MgZrIrIn [F-43m]; vdW-DF; atomic volume 18.9 A^3/atom
BaLaNO [R3m]; PET-OMat-S (machine-learned potential); atomic volume 20.3 A^3/atom
Cs4Cd2SnSi [Amm2]; DFT-r2SCAN; atomic volume 44.0 A^3/atom
Hf3TiCN3 [Immm]; PET-MAD-S 1.6 (machine-learned potential); atomic volume 11.4 A^3/atom